rev-vdW-DF2 predicts that Ru(cyclo[C(CHCH3)CHCHCHCH])(dmpd) adsorbed on Ru(0001) (dmpd: 2,4-dimethylpentadienyl) has a d_min(Ru_ads-Ru_surf) of 2.37 Å, a d(C_ads–Ru_surf), shortest of 2.13 Å, a d(H_ads–Ru_surf), shortest of 1.90 Å, a longest Ru–C bond in the adsorbed species of 2.32 Å, a r_max(C–C), adsorbate-internal bonds of 1.52 Å and a longest C–H bond in the adsorbed species of 1.17 Å.